Computed values

DFT-r2SCAN run on Al3Na3S8Zn2 [No. 81] finished: ρ_calc = 2.55 g/cm³, energy above the convex hull of competing phases = 54 meV atom⁻¹, E_coh = 3.79 eV per atom
r2SCAN with HSE06 band edges run on TiN on AlGaSb2(110) (remark: this method failed a lab check: a barrier's change between two contacts on one III–V crystal; this method failed a lab check: a barrier's change between two nitrides or other such compounds on Si or Ge) finished: E_c − E_F at the interface = 0.580 eV, E_F − E_v at the interface = 0.268 eV
r2SCAN+rVV10 with HSE06 band edges run on R-3c GaF3(10-14) on F-43m SiGe(110) finished: VBO (film − the substrate) = -6.98 eV, CBO (film − the substrate) = -0.228 eV
r2SCAN+rVV10 with HSE06 band edges run on L12 NbIr3 (100)/tetragonal ZrO2 (001) contact (remark: this method failed a lab check: a barrier's change between two metals on one substrate) finished: E_c − E_F at the interface = 0.802 eV, E_F − E_v at the interface = 4.89 eV